Computed values

DD-RSH-CAM gives Mn at an interstitial site in romarchite (tin monoxide) (remark: this charge state isn't settled) a distance from the Mn atom to its nearest neighbour, O (charge +2) of 2.16 Å and a distance from the Mn atom to its nearest neighbour, O (charge 0) of 2.05 Å.